Task: estimate the r2SCAN+rVV10 result for La6PdSe5 (space group C2/m).
Answer: La-5d N(E_F) per eV per La atom 0.68, La-4f N(E_F) per eV per La atom 0.094, Pd-4d N(E_F) per eV per Pd atom 0.053 and Se-4p N(E_F) per eV per Se atom 0.049

Task: estimate the r2SCAN+rVV10 result for C8H6Br4 (space group P-1).
Answer: C44 1.9 GPa, C55 4.7 GPa, C66 7.2 GPa, C14 0.3 GPa, C15 0.2 GPa and C16 0.9 GPa

Q: What does r2SCAN shifted to the HSE06 gap give for double perovskite LiNd2OsO6 (remark: 4f levels left out)?
A: The theoretical absorption onset energy minus bandgap is 0.29 eV, the E_onset (direct absorption, α = 10/μm) is 2.88 eV, the coefficient of direct absorption for 589 nm light is 0.00 per μm and the ideal solar cell efficiency for a 0.5 μm thick absorber with direct absorption only is 7.7 %.

Q: What does DFT-r2SCAN give for ScTi5Ir6 (space group Immm)?
A: The 3d orbital population per Sc atom (occupied states) is 2.0, the scandium 3d band centre (filled states only, Fermi level at zero) is -2.68 eV, the 3d orbital population per Ti atom (occupied states) is 2.8, the titanium 3d band centre (filled states only, Fermi level at zero) is -2.88 eV, the 5d orbital population per Ir atom (occupied states) is 8.0 and the iridium 5d band centre (filled states only, Fermi level at zero) is -3.53 eV.

Task: estimate the DFT-r2SCAN result for V3Ni6Ga (space group P21/m).
Answer: mean Bader effective charge Q_B of V 0.88 e, mean Bader effective charge Q_B of Ni -0.50 e and mean Bader effective charge Q_B of Ga 0.33 e

Q: What does DFT-r2SCAN give for YMg4Rh2 (space group P42/mnm)?
A: The ρλ product along the least favorable axis is 17.3 ×10⁻¹⁶ Ω m².

Task: estimate the r2SCAN+rVV10 result for Sr2ZnAl (space group R3m).
Answer: color coordinate L* 82, a* (CIELAB colour) 2, CIE b* 10 and CIELAB chroma C* 10

Q: What does DFT-r2SCAN give for Mg4Ag15In (space group P4/mmm)?
A: The imaginary part of the interband dielectric function at 0.5 eV is 47, the imaginary part of the interband dielectric function at 0.75 eV is 13, the imaginary part of the interband dielectric function at 1 eV is 5.6, the imaginary part of the interband dielectric function at 1.25 eV is 3.0, the imaginary part of the interband dielectric function at 1.5 eV is 1.8 and the imaginary part of the interband dielectric function at 2 eV is 2.2.

Q: What does r2SCAN+U+rVV10 give for UTiBr6 (space group C2/m)?
A: The DOS effective mass m*_DOS (holes) is 4.0 m0, the VB effective density of states at room temperature is 2e+20 per cm³ and the splitting between the top valence band and the next same-spin band is 0.16 eV.

Task: estimate the r2SCAN+U result for KLiPuCl6 (space group P-31c).
Answer: ΔE_f -2.12 eV atom⁻¹

Q: What does r2SCAN+U+rVV10 give for RbK2MnCl6 (space group P21/c)?
A: The V/N is 28.5 Å³ per atom.

Task: estimate the DFT-r2SCAN result for La2RhPt7Ge (space group Amm2).
Answer: optical dielectric constant (real part, 633 nm) -6.8 and imaginary dielectric function ε_2(633 nm) 24